Simulation summary

Mo2SeS3 (space group P3m1), for T = 600 K
functional: r2SCAN+rVV10
median speed (heat carriers along the best direction): 3.0 km/s
median lifetime (heat carriers along the best direction): 16 ps

Ni2SrO4 (space group P21/m), for T = 600 K
functional: r2SCAN+U
median speed (heat carriers along the worst direction): 2.7 km/s
median lifetime (heat carriers along the worst direction): 3.5 ps